orthorhombic ZrAuAg2 (Pmm2) by PET-MAD-S 1.6 (machine-learned potential) (remark: doubtful: it relaxed to a cell whose proportions differ from the given one's by over 8%) -> polycrystalline shear modulus in the Voigt-Reuss-Hill approximation 35.59 GPa, Young's modulus (Voigt–Reuss–Hill average) 96.11 GPa, Poisson's ratio (Voigt–Reuss–Hill average) 0.350, aggregate compressional wave velocity VP 3.701 km/s, transverse acoustic velocity vT in polycrystalline form 1.777 km/s, elastic Debye temperature θD 224.7 K
monoclinic Sn2SiN4 (P21/m) by LDA (remark: doubtful: it includes the strain energy of another functional's geometry) -> formation energy per atom -0.39 eV/atom